Computed values

DFT (r2SCAN) gives Bi14O24Se [P1] a hole mass (at 10° from b) of 4.9 m_e, a hole mass (at 19° from the normal to the ab plane) of 6.2 m_e and a hole mass (at 16° from a) of 7.7 m_e.
DFT (r2SCAN) gives Sr2TiO(AsO4)2 [Cc] a hole mass (along a) of 2.9 m_e, a hole mass (normal to the ab plane) of 9.6 m_e and a hole mass (along b) of 9.8 m_e.
r2SCAN+U gives manganese niobium vanadium oxide (Mn2NbV3O12) [P1] a hole mass (at 17° from a) of 1.7 m_e and a hole mass (at 19° from the normal to the ab plane) of 11 m_e.
r2SCAN+rVV10 gives C22H14Cl2F4N6O2Zn [C2] a hole mass (along b) of 4.1 m_e and a hole mass (along a) of 28 m_e.